zinc-blende SiGe (space group F-43m), Ni<sub>Si</sub> defect, ordered alloy, q = +1, S = 1/2, approximately C_3v symmetry | r²SCAN on HSE06 geometries (remark: sensitive to the k-mesh) | net spin on all the Ge atoms: 0.34 electrons | net spin on all the Ni atoms: 0.47 electrons | net spin on all the Si atoms: 0.20 electrons